At the GFN1-xTB (tight binding) level, rhombohedral graphite (carbon) ((0001)-plane biaxial strain: -3.6%) shows an energy relative to the unstrained cell of 115.4 meV/atom and a mean in-plane stress, positive in tension of -64.69 GPa. At the r2SCAN+D3(BJ)-ATM level, zinc metagermanate in Amm2 (+1.6% [010] uniaxial strain) shows an energy relative to the unstrained cell of 2.348 meV/atom and a uniaxial stress, positive in tension of 3.370 GPa.